Simulation summary

Task: estimate the r2SCAN+rVV10 result for C20H20CuF6N4P [I-4].
Answer: Cu quadrupolar coupling constant CQ (absolute value) 4.54 MHz, highest zero-field quadrupole resonance frequency of the Cu nuclei 2.27 MHz, Vzz at the P nucleus 0.64 ×10²¹ V/m² and EFG asymmetry parameter η at the P site 0.00

Q: What does r2SCAN give for BaMg2In3 [P6_3/mmc]?
A: The average partial charge on barium by Bader partitioning is 1.19 e, the average partial charge on magnesium by Bader partitioning is 1.29 e and the average partial charge on indium by Bader partitioning is -1.26 e.

Task: estimate the r2SCAN+rVV10 result for Cs2IBr7 [I4/mmm].
Answer: electron occupation of the 5p subshell per cesium atom 6.0, occupied Cs 5p band center relative to the valence band maximum -7.69 eV, electron occupation of the 5p subshell per iodine atom 4.2, electron occupation of the 4p subshell per bromine atom 5.3 and occupied Br 4p band center relative to the valence band maximum -1.98 eV

Task: estimate the r2SCAN result for AcNi3Cu2 [P6/mmm].
Answer: Vzz at the Cu nucleus -6.48 ×10²¹ V/m², EFG asymmetry parameter η at the Cu site 0.00, Cu quadrupolar coupling constant CQ (absolute value) 34.5 MHz and highest zero-field quadrupole resonance frequency of the Cu nuclei 17.2 MHz

Task: estimate the r2SCAN result for BaSrRuO4 [I4mm].
Answer: elastic stiffness C11 270 GPa, elastic stiffness C12 67.9 GPa, elastic stiffness C13 76.1 GPa, elastic stiffness C33 211 GPa, elastic stiffness C44 52.8 GPa and elastic stiffness C66 64.4 GPa

Q: What does r2SCAN shifted to the HSE06 gap give for Ba3OsO7 [P4/mbm]?
A: The static refractive index n(0) is 2.60, the electronic contribution to the dielectric constant is 6.75, the index of refraction at 589 nm is 2.61, the Δn(λ → ∞) is 0.020, the Δn at 589 nm is 0.139 and the absorption threshold for vertical transitions at α = 1 μm⁻¹ is 1.25 eV.

Task: estimate the r2SCAN result for NiTiVS4 [Imma].
Answer: Ti quadrupolar coupling constant CQ (absolute value) 8.89 MHz, highest zero-field quadrupole resonance frequency of the Ti nuclei 1.83 MHz, Vzz at the V nucleus -2.83 ×10²¹ V/m², EFG asymmetry parameter η at the V site 0.70, V quadrupolar coupling constant CQ (absolute value) 3.56 MHz and highest zero-field quadrupole resonance frequency of the V nuclei 0.723 MHz

Task: estimate the r2SCAN+U result for Ca2CuTcO6 [P2_1/c].
Answer: mean atomic volume 11.4 A^3/atom